Calculated properties

formula  method  remark  C_i migration barrier, [1-10] direction [eV]  C_i migration barrier, [11-2] direction [eV]
carbon diffusing along a symmetric Σ3 (111)[1-10] tilt grain boundary in BCC tungsten  RPBE  the same calculation in r2SCAN missed its lab check  2.39  2.39